Calculated properties

We ran HSE06 ΔSCF on r2SCAN geometries on Sb on Y's site in cubic Y2O3 (space group Ia-3) (charge 0, on the Y site with 6 O at 2.28 Å, atom: O with 1 Sb at 2.14 Å and 3 Y at 2.32 to 2.42 Å, 2.1 Å from the defect) (remark: such values missed their lab check) and found that its core-level O 1s binding-energy shift (relative to the perfect crystal) is 0.37 eV.
We ran RPBE ΔSCF on r2SCAN+rVV10 geometries on an O atom (bonded to C, and to Ta of the surface) of intact adsorbed acetic acid on bare cubic TaN(100), distorted (coverage 0.65 per nm²) (remark: not checked against measurements; the thin slab distorts; the surface is metastable, as it has a lower form; the slab is probably too thin, so it may be 0.4 eV off; at best metastable, as a reacted form is lower) and found that its core-level O 1s binding-energy shift (relative to O bonded to C in gaseous AcOH, after adding the adsorbate-free surface's work function) is -3.15 eV.
We ran LAK ΔSCF on r2SCAN geometries on an O atom (of a hydroxyl; neighbours Zn at 2.02 Å (which has 5 O), Zn at 2.14 Å (4 O), In at 2.40 Å (6 O); H at 0.989 Å; 0.99 Å from the defect) at interstitial H (charge -1; as a hydroxyl; nearest metals Zn at 2.4 Å, Zn at 2.4 Å, Zn at 2.5 Å, In at 2.7 Å and Ga at 2.8 Å) in amorphous InGaZnO4 (remark: a learned potential made the glass; metals trap two of the electrons, and in HSE06 such forms are almost never as stable as charge +1; includes a lasting rearrangement of the glass; without the cell's charged background, about 0.2 eV higher per unit of positive charge) and found that its core-level O 1s binding-energy shift (relative to its element's mean in the defect-free film) is 0.91 eV.
We ran PBEsol ΔSCF on r2SCAN geometries on Mg on Hf's site next to interstitial H in monoclinic HfO2 (space group P21/c) (charge -1, atom: O with 3 Hf at 2.09 to 2.22 Å and 1 Mg at 2.14 Å, 2.1 Å from the defect) (remark: such values missed their lab check) and found that its core-level O 1s binding-energy shift (relative to the same site in the perfect crystal) is -0.61 eV and its core-level O 1s binding-energy shift (relative to the mean over O's sites in the perfect crystal) is -0.38 eV.
When an O atom (bonded to 2 Si at 1.63 to 1.65 Å with an angle of 141°; 4.1 Å from the defect's centre; 0.8 Å into the amorphous SiO2 from the interface) at a Si dangling bond (backed by three Si, a centre of the Pb family) (charge +1; 1.3 Å into the Si from the interface) in a stack of SiO$_2$ film on the Si(111) substrate is calculated with HSE06 ΔSCF (remark: atoms' shifts narrowly missed their lab check; one small model of the interface), the core-level O 1s binding-energy shift (relative to the mean line inside the amorphous SiO2 without the defect) is -0.67 eV.
We ran HSE06 ΔSCF on r2SCAN geometries on Au on Al's site in α-Al2O3 (space group R-3c) (charge +2, atom: O with 3 Al at 1.88 to 2.01 Å and 1 Au at 1.98 Å, 2.0 Å from the defect) (remark: such values missed their lab check) and found that its core-level O 1s binding-energy shift (relative to the perfect crystal) is 1.44 eV.
We ran r2SCAN ΔSCF on r2SCAN+rVV10 geometries on an O atom (bonded to 3 Ru of the surface; one of 2 alike) of reacted RuO4 (split into O2Ru (on Ru) and 2 × O (on Ru)) on bare Ru(0001) surface (coverage 0.99 per nm²) (remark: not checked against measurements; other products may be lower) and found that its core-level O 1s binding-energy shift (relative to O bonded to Ru in gaseous RuO4, after adding the adsorbate-free surface's work function) is -4.05 eV, its initial-state part of the O 1s shift (relative to O bonded to Ru in gaseous RuO4, after adding the adsorbate-free surface's work function) is -0.70 eV and its final-state (screening) part of the O 1s shift (relative to O bonded to Ru in gaseous RuO4, after adding the adsorbate-free surface's work function) is -3.35 eV.
We ran LAK ΔSCF on r2SCAN geometries on an O atom (neighbours Ga at 1.81 Å (which has 4 O), In at 2.01 Å (5 O), Zn at 2.07 Å (4 O)) in amorphous In-Ga-Zn oxide (In:Ga:Zn = 2:2:1) (defect-free, quenched sample 4) (remark: not checked against measurements; a learned potential made the glass) and found that its core-level O 1s binding-energy shift (relative to its element's mean in the defect-free film) is -0.11 eV.
When an O atom (of a hydroxyl; neighbours In at 2.20 Å (which has 5 O), In at 2.27 Å (6 O), In at 2.42 Å (6 O); H at 0.970 Å; 0.97 Å from the defect) at interstitial H (charge +1; as a hydroxyl; nearest metals In at 2.6 Å, In at 2.7 Å, In at 2.7 Å, Zn at 2.8 Å and Ga at 3.2 Å) in amorphous In-Ga-Zn-O (In:Ga:Zn = 2:1:1) is calculated with LAK ΔSCF on r2SCAN geometries (remark: a learned potential made the glass; without the cell's charged background, about 0.2 eV higher per unit of positive charge), the core-level O 1s binding-energy shift (relative to its element's mean in the defect-free film) is 2.34 eV.
When an O atom (bonded to 2 Si at 1.61 to 1.62 Å with an angle of 153°; 2.5 Å from the defect's centre; 4.9 Å into the amorphous SiO2 from the interface) at an O vacancy (charge 0; 5.5 Å into the amorphous SiO2 from the interface) in a stack of SiO$_2$/Si$_{0.75}$Ge$_{0.25}$(110) strained to Si is calculated with HSE06 ΔSCF (remark: atoms' shifts narrowly missed their lab check; one small model of the interface), the core-level O 1s binding-energy shift (relative to the same atom without the defect) is -0.12 eV.
We ran HSE06 ΔSCF on an O atom (bonded to 2 Si at 1.59 to 1.79 Å with an angle of 134°; 2.3 Å from the defect's centre; 4.1 Å into the amorphous SiO2 from the interface) at interstitial H (charge -1; 5.2 Å into the amorphous SiO2 from the interface) in a stack of m-HfO$_2$(001)/a-SiO$_2$ heterostructure (remark: atoms' shifts narrowly missed their lab check; one small model of the interface; includes this model's interface dipole) and found that its core-level O 1s binding-energy shift (relative to the mean line inside the monoclinic HfO2 without the defect) is -0.71 eV.
We ran HSE06 ΔSCF on r2SCAN geometries on a tin–vacancy defect pair (SnZn–VZn) in wurtzite OZn (space group P6$_3$mc) (charge 0, atom: O with 3 Zn at 1.88 to 1.89 Å, 2.1 Å from the defect) (remark: such values missed their lab check) and found that its core-level O 1s binding-energy shift (relative to the perfect crystal) is -1.29 eV.